Crystal	System	Method	Remark	Cu 2p3/2 core-level binding energy (CLBE, Fermi-level reference, aligned to one measured peak) [eV]	Cu 2p3/2 core-level shift with respect to the substrate line [eV]
bare Cu(111)	surface Cu atom (bonded to 9 Cu, and to Cl of the adsorbate; 0.1 Å above the adsorbate-free surface's top heavy atom; one of 3 alike) beside the adsorbed product of the step AlCl3 → AlCl2* + Cl*, coverage 1.14 per nm²	PBEsol ΔSCF on r2SCAN+rVV10 geometries	its lab check passed, but had no case like this; the product may have lower forms	932.56	-0.25